- an isolated pair of neutral V and La atoms, lowest electronic state found, relative to the separate atoms: scalar-relativistic CCSD(T) (remark: not checked against measurements) two-body interaction energy at 0.9 Å separation 247.5 eV, two-body interaction energy at 1 Å separation 153.6 eV, two-body interaction energy at 1.1 Å separation 97.81 eV, two-body interaction energy at 1.2 Å separation 63.38 eV, two-body interaction energy at 1.3 Å separation 40.13 eV, two-body interaction energy at 1.4 Å separation 25.06 eV
- neutral Na atom interacting with a neutral Zr atom in vacuum, lowest electronic state found, relative to the separated-atom limit: scalar-relativistic PBE0 (remark: not checked against measurements) two-body interaction energy at 1.1 Å separation 57.04 eV, two-body interaction energy at 1.2 Å separation 39.33 eV, two-body interaction energy at 1.3 Å separation 26.89 eV, two-body interaction energy at 1.4 Å separation 18.29 eV, two-body interaction energy at 1.5 Å separation 12.36 eV, two-body interaction energy at 1.6 Å separation 8.419 eV
- neutral Mg atom interacting with a neutral Te atom in vacuum, lowest electronic state found, relative to the separated-atom limit: scalar-relativistic LDA (remark: not checked against measurements) two-body interaction energy at 1.2 Å separation 44.83 eV, two-body interaction energy at 1.3 Å separation 30.34 eV, two-body interaction energy at 1.4 Å separation 20.55 eV, two-body interaction energy at 1.5 Å separation 13.68 eV, two-body interaction energy at 1.6 Å separation 8.725 eV, two-body interaction energy at 1.8 Å separation 2.538 eV
- neutral Mg atom interacting with a neutral Fe atom in vacuum, lowest electronic state found, relative to the separated-atom limit: scalar-relativistic MP2 (remark: not checked against measurements) two-body interaction energy at 0.45 Å separation 854.7 eV, two-body interaction energy at 0.5 Å separation 625.7 eV, two-body interaction energy at 0.6 Å separation 359.8 eV, two-body interaction energy at 0.7 Å separation 222.6 eV, two-body interaction energy at 0.8 Å separation 142.1 eV, two-body interaction energy at 0.9 Å separation 89.30 eV
- neutral N atom interacting with a neutral Pb atom in vacuum, lowest electronic state found, relative to the separated-atom limit: scalar-relativistic ωB97M-V (remark: not checked against measurements) two-body interaction energy at 0.2 Å separation 9044.8 eV, two-body interaction energy at 0.25 Å separation 5635.2 eV, two-body interaction energy at 0.3 Å separation 3669.8 eV, two-body interaction energy at 0.35 Å separation 2478.6 eV, two-body interaction energy at 0.4 Å separation 1739.4 eV, two-body interaction energy at 0.45 Å separation 1257.3 eV
- neutral Rb atom interacting with a neutral Ag atom in vacuum, lowest electronic state found, relative to the separated-atom limit: scalar-relativistic r²SCAN (remark: not checked against measurements) two-body interaction energy at 0.7 Å separation 867.1 eV, two-body interaction energy at 0.8 Å separation 530.1 eV, two-body interaction energy at 0.9 Å separation 322.4 eV, two-body interaction energy at 1 Å separation 199.1 eV, two-body interaction energy at 1.1 Å separation 126.0 eV, two-body interaction energy at 1.2 Å separation 81.51 eV
- neutral Ar atom interacting with a neutral Ge atom in vacuum, lowest electronic state found, relative to the separated-atom limit: scalar-relativistic CCSD(T) (remark: not checked against measurements) two-body interaction energy at 2.6 Å separation 0.154 eV, two-body interaction energy at 2.8 Å separation 0.033 eV
- neutral Si atom interacting with a neutral Hg atom in vacuum, lowest electronic state found, relative to the separated-atom limit: scalar-relativistic r²SCAN (remark: not checked against measurements) two-body interaction energy at 0.6 Å separation 906.4 eV, two-body interaction energy at 0.7 Å separation 543.1 eV, two-body interaction energy at 0.8 Å separation 339.7 eV, two-body interaction energy at 0.9 Å separation 213.0 eV, two-body interaction energy at 1 Å separation 133.6 eV, two-body interaction energy at 1.1 Å separation 84.57 eV
- an isolated pair of neutral Pd atoms, lowest electronic state found, relative to the separate atoms: scalar-relativistic LDA (remark: not checked against measurements) two-body interaction energy at 2.4 Å separation -1.754 eV
- an isolated pair of neutral B and Ar atoms, lowest electronic state found, relative to the separate atoms: scalar-relativistic r²SCAN (remark: not checked against measurements) two-body interaction energy at 0.3 Å separation 964.8 eV, two-body interaction energy at 0.35 Å separation 671.6 eV, two-body interaction energy at 0.4 Å separation 482.4 eV, two-body interaction energy at 0.45 Å separation 357.8 eV, two-body interaction energy at 0.5 Å separation 273.9 eV, two-body interaction energy at 0.6 Å separation 172.8 eV
- an isolated pair of neutral F and Mo atoms, lowest electronic state found, relative to the separate atoms: scalar-relativistic MP2 (remark: not checked against measurements) two-body interaction energy at 0.3 Å separation 2942.5 eV, two-body interaction energy at 0.35 Å separation 1999.4 eV, two-body interaction energy at 0.4 Å separation 1412.9 eV, two-body interaction energy at 0.45 Å separation 1031.2 eV, two-body interaction energy at 0.5 Å separation 767.0 eV, two-body interaction energy at 0.6 Å separation 424.6 eV
- neutral Ca atom interacting with a neutral I atom in vacuum, lowest electronic state found, relative to the separated-atom limit: scalar-relativistic CCSD(T) (remark: not checked against measurements) two-body interaction energy at 2.2 Å separation -0.030 eV, two-body interaction energy at 2.4 Å separation -1.855 eV
- an isolated pair of neutral Li and Rh atoms, lowest electronic state found, relative to the separate atoms: scalar-relativistic LDA (remark: not checked against measurements) two-body interaction energy at 0.8 Å separation 56.71 eV, two-body interaction energy at 0.9 Å separation 33.14 eV, two-body interaction energy at 1 Å separation 18.89 eV, two-body interaction energy at 1.1 Å separation 10.39 eV, two-body interaction energy at 1.2 Å separation 5.403 eV, two-body interaction energy at 1.3 Å separation 2.513 eV
- neutral Rb atom interacting with a neutral Ru atom in vacuum, lowest electronic state found, relative to the separated-atom limit: scalar-relativistic LDA (remark: not checked against measurements) two-body interaction energy at 1.3 Å separation 45.73 eV, two-body interaction energy at 1.4 Å separation 28.55 eV, two-body interaction energy at 1.5 Å separation 17.24 eV, two-body interaction energy at 1.6 Å separation 9.810 eV, two-body interaction energy at 1.8 Å separation 2.166 eV, two-body interaction energy at 2 Å separation -0.519 eV
- neutral Sr atom interacting with a neutral Mo atom in vacuum, lowest electronic state found, relative to the separated-atom limit: scalar-relativistic CCSD(T) (remark: not checked against measurements; less sure, as one determinant describes the pair poorly) two-body interaction energy at 2 Å separation 3.173 eV, two-body interaction energy at 2.2 Å separation 1.847 eV, two-body interaction energy at 2.4 Å separation 1.167 eV
- an isolated pair of neutral P and S atoms, lowest electronic state found, relative to the separate atoms: scalar-relativistic r²SCAN (remark: not checked against measurements) two-body interaction energy at 1.5 Å separation 0.643 eV, two-body interaction energy at 1.6 Å separation -2.155 eV, two-body interaction energy at 1.8 Å separation -4.400 eV
- neutral Al atom interacting with a neutral Se atom in vacuum, lowest electronic state found, relative to the separated-atom limit: scalar-relativistic Hartree-Fock (remark: not checked against measurements) two-body interaction energy at 2 Å separation -1.908 eV
- neutral Al atom interacting with a neutral Cd atom in vacuum, lowest electronic state found, relative to the separated-atom limit: scalar-relativistic CCSD(T) (remark: not checked against measurements) two-body interaction energy at 0.2 Å separation 11147.0 eV, two-body interaction energy at 0.25 Å separation 6850.2 eV, two-body interaction energy at 0.3 Å separation 4531.3 eV, two-body interaction energy at 0.35 Å separation 3162.4 eV, two-body interaction energy at 0.4 Å separation 2244.4 eV, two-body interaction energy at 0.45 Å separation 1610.5 eV
- neutral Ca atom interacting with a neutral Tc atom in vacuum, lowest electronic state found, relative to the separated-atom limit: scalar-relativistic r²SCAN (remark: not checked against measurements; r2SCAN's free Tc atom has a configuration that isn't the lowest in CCSD(T)) two-body interaction energy at 0.9 Å separation 182.7 eV, two-body interaction energy at 1 Å separation 112.8 eV, two-body interaction energy at 1.1 Å separation 71.02 eV, two-body interaction energy at 1.2 Å separation 44.91 eV, two-body interaction energy at 1.3 Å separation 27.70 eV, two-body interaction energy at 1.4 Å separation 16.59 eV
- neutral H atom interacting with a neutral Zr atom in vacuum, lowest electronic state found, relative to the separated-atom limit: scalar-relativistic PBE0 (remark: not checked against measurements) two-body interaction energy at 1.2 Å separation 1.838 eV, two-body interaction energy at 1.3 Å separation 0.097 eV, two-body interaction energy at 1.4 Å separation -1.055 eV, two-body interaction energy at 1.5 Å separation -1.865 eV
- an isolated pair of neutral Zr and Sb atoms, lowest electronic state found, relative to the separate atoms: scalar-relativistic PBE0 (remark: not checked against measurements) two-body interaction energy at 2.4 Å separation -2.476 eV
- neutral F atom interacting with a neutral Mn atom in vacuum, lowest electronic state found, relative to the separated-atom limit: scalar-relativistic MP2 (remark: not checked against measurements) two-body interaction energy at 1.5 Å separation -2.773 eV
- neutral Al atom interacting with a neutral S atom in vacuum, lowest electronic state found, relative to the separated-atom limit: scalar-relativistic LDA (remark: not checked against measurements) two-body interaction energy at 0.125 Å separation 10549.0 eV, two-body interaction energy at 0.15 Å separation 7741.1 eV, two-body interaction energy at 0.2 Å separation 4509.8 eV, two-body interaction energy at 0.25 Å separation 2830.7 eV, two-body interaction energy at 0.3 Å separation 1897.2 eV, two-body interaction energy at 0.35 Å separation 1348.3 eV
- neutral F atom interacting with a neutral Ta atom in vacuum, lowest electronic state found, relative to the separated-atom limit: scalar-relativistic ωB97M-V (remark: not checked against measurements; lacks spin-orbit coupling, which matters here) two-body interaction energy at 0.8 Å separation 162.8 eV, two-body interaction energy at 0.9 Å separation 94.34 eV, two-body interaction energy at 1 Å separation 54.55 eV, two-body interaction energy at 1.1 Å separation 30.47 eV, two-body interaction energy at 1.2 Å separation 15.41 eV, two-body interaction energy at 1.3 Å separation 5.967 eV